DFT results

Crystal & Case & Theory & Sb-O Wiberg bond order (bond to the leaving group) & Intrinsic atomic orbital charge on the central Sb [e] & Intrinsic atomic orbital charge on the leaving O [e] \\
\hline
the second transition state in the aqueous cleavage of the Sb-O bond of Sb(OH)2-OSb(OH)2 (a cluster model of the native oxide of a III-V compound of Sb) by HCl & 3 further explicit waters, etchant at 1 mol/L, its parts already together, associative path; at this point: H transfer & ωB97M-V/SMD//B3LYP-D4 & 0.50 & 1.53 & -0.94 \\
the second intermediate in the aqueous cleavage of the Sb-O bond of Sb(OH)2-OSb(OH)2 (a cluster model of the native oxide of a III-V compound of Sb) by acid hydrolysis with H3O⁺ & 3 further explicit waters, etchant at 1 mol/L, associative path; at this point: adduct & ωB97M-V/SMD//B3LYP-D4 & 0.36 & 1.65 & -0.83 \\